Calculated properties

cleavage of the SeO₂–OH bond in gas-phase SeO₂(OH); ωB97M-V//ωB97X-D3(BJ) (remark: not checked against measurements); bond dissociation energy at 0 K 1.04 eV
gaseous BH2OC(CF3)(CHC(CF3)(O)); PBE0-D3(BJ); dipole moment 2.40 D; HOMO energy -8.14 eV; computed HOMO-LUMO gap 4.54 eV; zero-point energy 240.4 kJ/mol; standard entropy at 298 K 459 J/(mol K)
clean (001)-oriented C54 TiSi₂ surface, C atom (bonded to 3 H and O) of intact adsorbed MeOH, adsorption density 0.64 nm⁻²; RPBE ΔSCF on r2SCAN+rVV10 geometries (remark: not checked against measurements; the thin slab distorts; the surface is metastable, as it has a lower form); core-level C 1s binding-energy shift (relative to C bonded to 3 H and O in gaseous MeOH, after adding the adsorbate-free surface's work function) -1.51 eV
surface decomposition of MoOBr₃* to MoBr₃* + O* on the Si termination of Mo₃Si(110); rev-vdW-DF2 (remark: this method missed its lab check); activation barrier from the adsorbed reactant 0.84 eV
anatase titanium dioxide, Fe incorporated on the Ti sublattice, growth conditions chosen to minimise the dopant's formation energy, chemical potentials of -2.59 eV (Fe) and -7.8 eV (Ti) referenced to the elements; r2SCAN with HSE06 band edges (remark: not converged with the cell's size; not checked against measurements); formation energy with Fermi level at valence band top (charge -2) 6.26 eV
HfSi (space group Pnma), Hf on Si's site paired with one Si vacancy; RPBE + transition-state theory with r2SCAN vibrations (remark: the same calculation in r2SCAN missed its lab check on diffusion in compounds); log10 of the defect's own diffusion coefficient in cm²/s at 300 °C (along c) -29.0
K3Au5Pb (space group Imma), r2SCAN structure, axes a < c < b; HSE06 + Boltzmann transport with a constant mean free path (remark: the same calculation in r2SCAN missed its lab check; a component's sign depends on the scattering that is assumed; so anisotropic that a polycrystal's value can lie far from the mean); ordinary weak-field Hall coefficient at 295 K (negative if electron-like) (field along a) -43.7 ×10⁻¹⁰ m³/C; ordinary weak-field Hall coefficient at 295 K (negative if electron-like) (field along b) -5.07 ×10⁻¹⁰ m³/C; ordinary weak-field Hall coefficient at 295 K (negative if electron-like) (field along c) -33.5 ×10⁻¹⁰ m³/C; ordinary weak-field Hall coefficient at 295 K (negative if electron-like) (averaged over directions) -27.4 ×10⁻¹⁰ m³/C
a 4-atom Cu cluster on monolayer MoTe2, unreacted with the surface; r2SCAN+rVV10 (remark: this method missed its lab check); energy of the heaped or upright form less the flat-lying form 0.03 eV